At the AMSET without the carriers' screening of phonons (r²SCAN's bands fitted to HSE06's, with spin-orbit coupling) level, Mg₃SeS₂ (P3̄m1) (temperature: 600, bands: hse06, carriers: holes, doping: 19) shows a Seebeck coefficient calculated with AMSET at 600 K and a hole concentration of 10¹⁹ cm⁻³ of 354 μV/K, a maximum p-type power factor at 600 K from AMSET of 2.1 μW/(cm K²), an AMSET best-axis power factor S²σ at optimal hole doping at 600 K of 3.1 μW/(cm K²), a ratio of the maximum p-type power factor along the best axis to the worst-axis power factor at the same carrier concentration (AMSET, 600 K) of 28.6 and a dimensionless figure of merit at 600 K, optimized over hole concentration, for an assumed phonon thermal conductivity of 0.10. At the AMSET without the carriers' screening of phonons (r²SCAN's bands fitted to HSE06's, with spin-orbit coupling) level, SnSb₂Te₄ (R3̄m) shows a Seebeck coefficient calculated with AMSET at 600 K and a hole concentration of 10¹⁹ cm⁻³ of 286 μV/K and a polar optical phonon scattering rate of holes in the pure crystal at 600 K of 39.1 per ps.